Calculated properties

The band of the symmetric Hf-Cl stretch of Cl bonded to Hf (one mode per cell) at the reacting site after the step Si-H* + HfCl4 → Si-HfCl3* + HCl on H-terminated Si(111) (one H per surface Si atom) (1.2 nm² cell) was studied in r2SCAN+rVV10 (remark: the product may have lower forms), where its vibrational frequency in the harmonic approximation equals 387 cm⁻¹.